{"compound": "W substituting for Si at the coincidence interface of tetragonal WSi2(110) with Si-terminated 3C-SiC(111)", "system": "1 antisite/0.71 nm², 4:9 surface-cell match, twist angle 0.2°, strain in SiC of -1.7% and -2.5%", "method": "r2SCAN meta-GGA", "remark": "this method missed its lab check; an idealized interface, with no sites tried inside the SiC", "per-antisite change in the ideal work of separation (Rice–Wang), WSi2 fracture surface, negative if embrittling [eV]": 0.03, "change in W_sep per unit area, antisite on the WSi2 side after fracture [J/m2]": 0.01}
{"compound": "C11b WSi2 with Si substituted on W sites at the (114)[1-10] symmetric tilt grain boundary", "system": "a single antisite in a boundary cell of area 0.82 nm²", "method": "RPBE", "remark": "not checked against measurements", "Rice-Wang change in reversible work of separation per antisite atom (negative if embrittling), antisite atom at its energetically preferred site on either cleaved surface [eV]": -1.95}
{"compound": "Ru on the Al sublattice at the Σ7 (321)[-111] symmetric tilt GB of CsCl-ordered RuAl", "system": "a single antisite in a boundary cell of area 1.00 nm²", "method": "DFT (PBEsol)", "remark": "not checked against measurements", "ΔW_sep per antisite atom (Rice-Wang, negative for embrittlement), antisite atom at its as-cleaved position [eV]": 0.56}
{"compound": "Al substituting for Co at the coincidence interface of CoAl(110) with Si-terminated 3C-SiC(111)", "system": "1 antisite/0.90 nm², 8:11 surface-cell match, twist angle 12.4°, strain in SiC of 3.1% and -3.3%", "method": "RPBE", "remark": "the same calculation in r2SCAN missed its lab check; an idealized interface, with no sites tried inside the SiC; the host has moments that may be an artifact; the interface was relaxed in a higher electronic state; includes a transfer of charge that parted faces wouldn't have", "per-antisite change in the ideal work of separation (Rice–Wang), SiC fracture surface, negative if embrittling [eV]": -1.27}
{"compound": "Co substituting for Si at the coincidence interface of B20 CoSi(001) with Ta-terminated WC-type TaN(0001)", "system": "one antisite atom per 1.54 nm², matched at 8:21 surface cells, rotated by 0°, TaN strained by -0.5% and -1.5%", "method": "DFT (PBEsol)", "remark": "the same calculation in r2SCAN missed its lab check; an idealized interface, with no sites tried inside the TaN; the interface was relaxed in a higher electronic state; the conductor would break within itself first", "per-antisite change in the ideal work of separation (Rice–Wang), CoSi fracture surface, negative if embrittling [eV]": 0.89}
{"compound": "Co substituting for Si at the coincidence interface of B20 CoSi(001) with Ti(0001)", "system": "one antisite atom per 1.15 nm², matched at 6:15 surface cells, rotated by 0°, Ti strained by 3.4% and -0.5%", "method": "DFT (PBEsol)", "remark": "the same calculation in r2SCAN missed its lab check; an idealized interface, with no sites tried inside the Ti; the partner has distorted; a lower structure may exist; the interface was relaxed in a higher electronic state; the conductor would break within itself first", "change in work of separation per antisite atom (Rice–Wang), antisite on the Ti fracture surface, negative for embrittlement [eV]": 1.52}
{"compound": "Mo-site Si at the commensurate tetragonal MoSi2(110)/TiN(111) heterointerface, N-terminated on the TiN side", "system": "1 antisite/0.71 nm², 4:9 surface-cell match, twist angle 0.1°, strain in TiN of 0.9% and 0.6%", "method": "DFT (PBEsol)", "remark": "the same calculation in r2SCAN missed its lab check; an idealized interface, with no sites tried inside the TiN; the fracture surfaces are metastable", "per-antisite change in the ideal work of separation (Rice–Wang), MoSi2 fracture surface, negative if embrittling [eV]": -2.39}
{"compound": "Si substituting for Co at the coincidence interface of Si-terminated CoSi2(111) with Ti(0001)", "system": "1 antisite/0.86 nm², supercell matching 7:12 surface cells, rotation θ = 10.9°, ε(Ti) = -2.2%, -2.2%", "method": "r2SCAN meta-GGA", "remark": "this method missed its lab check; an idealized interface, with no sites tried inside the Ti; the partner has distorted; the fracture surfaces are metastable; the host has moments that may be an artifact; the interface was relaxed in a higher electronic state; the conductor would break within itself first", "change in work of separation per antisite atom (Rice–Wang), antisite on the Ti fracture surface, negative for embrittlement [eV]": -2.32, "change in the work of separation per area (antisite atom on the Ti fracture surface) [J/m²]": -0.43}
{"compound": "Al occupying Sc sites at the coincidence-lattice interface of Al3Sc(111) against Ti-terminated TiN(111)", "system": "1 antisite/0.87 nm², 1:4 surface-cell match, twist angle 0°, strain in TiN of -3.4% and -3.4%", "method": "RPBE", "remark": "the same calculation in r2SCAN missed its lab check; an idealized interface, with no sites tried inside the TiN; the conductor would break within itself first", "per-antisite change in the ideal work of separation (Rice–Wang), TiN fracture surface, negative if embrittling [eV]": 1.43}
{"compound": "Si substituting for Mo at the coincidence interface of tetragonal MoSi2(110) with Ti(0001)", "system": "1 antisite/0.71 nm², supercell matching 4:9 surface cells, rotation θ = 0.1°, ε(Ti) = 2.8%, 2.5%", "method": "RPBE", "remark": "the same calculation in r2SCAN missed its lab check; an idealized interface, with no sites tried inside the Ti; a lower, rearranged form isn't counted; the conductor would break within itself first", "per-antisite change in the ideal work of separation (Rice–Wang), MoSi2 fracture surface, negative if embrittling [eV]": 0.16}
{"compound": "Al substituting for Ru at the metastable form of the coincidence interface of RuAl(110) with O-terminated α-quartz SiO2(0001)", "system": "1 antisite/1.26 nm², 10:6 surface-cell match, twist angle 0°, strain in SiO2 of 1.1% and -1%", "method": "DFT (PBEsol)", "remark": "the same calculation in r2SCAN missed its lab check; an idealized interface, with no sites tried inside the SiO2; the partner has distorted; the clean interface may be only metastable; the interface was relaxed in a higher electronic state; the conductor would break within itself first; the fracture surfaces are metastable; the bare oxygen-rich face may have a lower form", "per-antisite change in the ideal work of separation (Rice–Wang), RuAl fracture surface, negative if embrittling [eV]": 0.61}
{"compound": "Mo substituting for Si at the coincidence interface of tetragonal MoSi2(110) with Ru(0001)", "system": "one antisite atom per 1.24 nm², matched at 7:19 surface cells, rotated by 4.2°, Ru strained by 1.6% and 1.3%", "method": "RPBE", "remark": "the same calculation in r2SCAN missed its lab check; an idealized interface, with no sites tried inside the Ru; the conductor would break within itself first", "per-antisite change in the ideal work of separation (Rice–Wang), MoSi2 fracture surface, negative if embrittling [eV]": -0.24}
{"compound": "Ir substituting for Al at the Σ5 (310)[001] symmetric tilt grain boundary in CsCl-type IrAl", "system": "one antisite atom per 0.85 nm²", "method": "r2SCAN meta-GGA", "remark": "not checked against measurements", "Rice-Wang change in reversible work of separation per antisite atom (negative if embrittling), antisite atom at its energetically preferred site on either cleaved surface [eV]": 1.16, "ΔW_sep, antisite at its most stable fracture-surface site (either surface), per unit area [J/m2]": 0.22, "E_seg^FS, antisite from bulk IrAl to its most stable site on either fracture surface (negative = binding) [eV]": -0.60}
{"compound": "Co substituting for Si at the coincidence interface of B20 CoSi(001) with two sheets of graphene", "system": "area per antisite: 0.77 nm², matched surface cells: 4:15, rotation: 15°, graphene strain: 0.8% and -3%", "method": "rev-vdW-DF2", "remark": "the same calculation in r2SCAN missed its lab check; an idealized interface, with no sites tried inside the graphene; the interface was relaxed in a higher electronic state", "per-antisite change in the ideal work of separation (Rice–Wang), CoSi fracture surface, negative if embrittling [eV]": -0.11}
{"compound": "Sc substituting for Al at the coincidence interface of Al3Sc(111) with two sheets of graphene", "system": "area per antisite: 0.87 nm², matched surface cells: 3:16, rotation: 30°, graphene strain: 1.8% and 1.8%", "method": "rev-vdW-DF2", "remark": "the same calculation in r2SCAN missed its lab check; an idealized interface, with no sites tried inside the graphene", "Rice-Wang change in the work of separation per antisite atom (negative if embrittling) (antisite atom on the graphene fracture surface) [eV]": 3.87}
{"compound": "molybdenum on Si sites in the tetragonal MoSi2(110) / N-terminated WC-type TaN(0001) coincidence interface", "system": "1 antisite/0.71 nm², 4:9 surface-cell match, twist angle 0.1°, strain in TaN of 2.8% and 2.5%", "method": "RPBE", "remark": "the same calculation in r2SCAN missed its lab check; an idealized interface, with no sites tried inside the TaN; the fracture surfaces are metastable", "per-antisite change in the ideal work of separation (Rice–Wang), MoSi2 fracture surface, negative if embrittling [eV]": -0.35}